| Compound | Symmetry | Theory | Result |
|---|---|---|---|
| CmMnPO | P4/nmm | r2SCAN shifted to the HSE06 gap | calculated E_onset − E_g 0.20 eV; threshold energy for direct absorption of 10 per micrometer 2.28 eV; optical absorption coefficient for vertical transitions at a wavelength of 589 nm 8.1 per μm; ideal PCE at 0.5 μm absorber thickness (direct transitions only) 24.4 % |
| RbK2NaBr4 | Cmcm | r2SCAN+rVV10 | Rb 4p electron count per atom (filled states) 6.0; mean energy of the filled rubidium 4p states measured from the valence band edge -9.19 eV; K 3p electron count per atom (filled states) 6.0; mean energy of the filled potassium 3p states measured from the valence band edge -11.55 eV; Br 4p electron count per atom (filled states) 5.8; mean energy of the filled bromine 4p states measured from the valence band edge -0.72 eV |
| V6GeSb | No. 200 | DFT (r2SCAN) | Sb 5s electron count per atom (filled states) 1.4; barycentre of the filled part of the Sb 5s band referenced to the Fermi energy -10.94 eV; Sb 5p electron count per atom (filled states) 3.7; barycentre of the filled part of the Sb 5p band referenced to the Fermi energy -4.46 eV |
| NaAg3S2 | No. 227 | hybrid DFT (HSE06) | calculated lowest direct bandgap 1.95 eV; calculated band gap in the presence of spin-orbit coupling 1.95 eV |